DFT results

Cd4SeTe3 (R3m, No. 160), substitutional F impurity at the Te site, 3a (0, 0, 0.94) | r²SCAN+rVV10 with HSE06 band edges | transition level above valence band (+1/-1): 1.06 eV | transition level below conduction band (+1/-1): 0.13 eV